CaRh5As2 (Immm) by r²SCAN -> average Ca Bader charge 1.44 e, average Rh Bader charge -0.28 e, average As Bader charge -0.01 e
PuLi2RbI6 (R3) by r2SCAN+rVV10 -> net spin moment 0.5 μ_B/atom